Calculated properties

An F atom (bonded to Si; one of 2 alike) of intact adsorbed SiF4 on amine-functionalized monoclinic HfO₂(001) bearing 3.8 bridging NH₂ and 3.8 bridging OH groups per square nanometer (adsorption density 0.95 nm⁻²) was studied in HSE06 ΔSCF on r2SCAN+rVV10 geometries (remark: its lab check passed, but had no case like this; the surface is metastable, as it has a lower form), where its F 1s core ionization energy (relative to the vacuum level of the surface with no adsorbate, calibrated using one experimental peak) equals 689.90 eV.